- SnSi7C8 [Pm], +1.5% biaxial strain in the (001) plane: DFT (PBE) hole conductivity effective mass (directional harmonic mean) 0.673 m_e, energy relative to the unstrained structure 7.798 meV/atom, half-trace of the in-plane stress tensor (compression negative) 7.342 GPa
- In2GaAsSb2 [Imm2]: PET-OMat-S (machine-learned potential) polycrystalline shear modulus in the Voigt-Reuss-Hill approximation 22.62 GPa, E_VRH 57.58 GPa, Poisson's ratio ν_H in the Hill approximation 0.273, empirical Vickers hardness estimate 3.416 GPa, isotropic aggregate V_P 3.675 km s⁻¹, transverse sound velocity v_t of the polycrystalline aggregate 2.055 km s⁻¹
- Al2YLuO6 [Fm-3m], on the lattice of LaYAl2O6: DFT (PBEsol) CBM effective mass 0.46 m_e
- Cs2HgF4 [I4/mmm], -3% biaxial strain in the (001) plane: WC energy relative to the unstrained structure 6.212 meV/atom, half-trace of the in-plane stress tensor (compression negative) -1.572 GPa
- 24R-silicon carbide, +1% biaxial strain in the (0001) plane: DFT (PBEsol) CBM effective mass 0.43 m_e; vs lab value: unstrained SiC (phase not stated): electron mass = 0.6 m_e (mean value)
- PdTi3Si4 [Pm], -1% biaxial strain in the (001) plane: r2SCAN meta-GGA cell volume per atom 14.8 Å3/atom
- Co2MgF8 [I422]: PBE+U a-axis lattice constant 6.153 Å, cell parameter along the c axis 9.530 Å
- ScLa [P4/mmm], -1% biaxial strain in the (001) plane: DFT (PBEsol) (remark: without LO-TO splitting) top zone-centre optical mode 162 cm⁻¹
- tellurium-I: DFT-LDA lowest zone-center optical phonon frequency (negative if imaginary) 73.99 cm⁻¹
- SnZnS2 [P-6m2]: r²SCANh calculated direct band gap 1.500 eV
- VGe2Sb [P3m1]: DFT-LDA D(E) averaged from about 0.4 eV below to about 0.4 eV above E_F 0.701 states/eV per atom
- Pb3Sn2Si3 [R3m], +2% biaxial strain in the (0001) plane: PET-MAD-S 1.6 (machine-learned potential) energy relative to the unstrained structure 7.256 meV/atom, half-trace of the in-plane stress tensor (compression negative) 1.782 GPa